- bare monoclinic HfO2(-111), one impact of a neutral 50 eV Ar atom, incident at 75° from the normal, on a line that passes 0.52 Å from O at the top and 1.84 Å from Hf 0.9 Å below the top, slab at 0 K, depths below the host's highest atom, negative above it: r2SCAN molecular dynamics (remark: one trajectory, not a mean) potential energy change at 0.8 fs -0.02 eV, potential energy change at 5 fs -0.03 eV, potential energy change at 9.2 fs -0.03 eV, potential energy change at 13.4 fs 0.00 eV, potential energy change at 17.6 fs 0.01 eV, potential energy change at 21.7 fs -0.01 eV